DFT results

r²SCAN, at 300 K with vibrations predicts that tetragonal Al2 Ge1 Te1 (space group I-42d) has a mean atomic volume at T = 300 K (r²SCAN, lattice vibrations included) of 26.97 Å^3/atom.